Simulation summary

HfO₂(1̄11) (monoclinic, fluorinated surface, 18.3 F/nm²), ligand transfer F* + Al(CH3)3 → CH3* + AlF(CH3)2, which hands CH3 to a top Hf atom (originally bonded to 5 F and 3 O), 1.31 nm² cell by r²SCAN+rVV10 (remark: the starting site has a lower form; the surface is metastable, as it has a lower form) → Bader charge of the reacting Hf at the TS 2.69 e, Bader charge of the reacting F at the TS -0.85 e, Bader charge of the reacting Al at the TS 2.41 e, Bader charge of the reacting C at the TS -0.44 e